DFT results

Formula  Symmetry  System  Method  Remark  ²⁵Mg HFC principal component A_ii (smallest in magnitude) [MHz]  Intermediate-magnitude principal value of the ²⁵Mg hyperfine tensor [MHz]  Magnesium-25 hyperfine interaction along the principal axis of strongest coupling [MHz]
c-BN  -  magnesium incorporated on the boron sublattice, charge +1, spin 1, about C3v symmetry, nucleus: Mg with 4 N at 1.82 to 1.85 Å, part of the defect, 1.85 Å from the atom with the most spin  HSE06  probably depends on the cell's size; the isotropic part lacks core polarization  9.36  9.36  14.4
4H-CSi  P6₃mc  gallium–magnesium complex (Ga_Si–Mg_Si), 4H polytype, charge 0, spin 3/2, on the hexagonal site of Si and the quasi-cubic site of Si, about Cs symmetry, nucleus: Mg with 4 C at 2.08 to 2.17 Å, part of the defect, 2.08 Å from the atom with the most spin  HSE06  the isotropic part lacks core polarization  8.57  9.14  10.4
MgO  Fm-3m  lithium–nitrogen complex (Li_Mg–N_O), charge +1, spin 1/2, about C1 symmetry, nucleus: Mg with 5 O at 2.04 to 2.12 Å and 1 N at 2.32 Å, 2.32 Å from the atom with the most spin, mean of 2 alike  HSE06  this charge is never the stable one; the isotropic part lacks core polarization  -1.16  -1.22  -4.53
C  Fd-3m  Mg on C's site next to Si on C's site, charge -1, spin 1/2, about Cs symmetry, nucleus: Mg with 9 C at 1.80 to 2.22 Å and 1 Si at 2.22 Å, part of the defect, 1.8 Å from the atom with the most spin  HSE06  the isotropic part lacks core polarization  0.61  6.77  7.46
GaInO₄Zn  P2/m  lithium–magnesium complex (Li_Zn–Mg_Zn), Ga and Zn ordered in rows, charge +1, spin 1, about Cs symmetry, nucleus: Mg with 5 O at 1.97 to 2.17 Å, part of the defect, 4.11 Å from the atom with the most spin  HSE06  the isotropic part lacks core polarization  -0.01  0.13  0.15